{"formula": "MnFe4IrSi2", "sg": "P-4m2", "xc": "r2SCAN", "number of electrons in occupied 3p states per Si atom": 3.1, "DOS-weighted average of E − E_F over occupied Si 3p states [eV]": -4.93}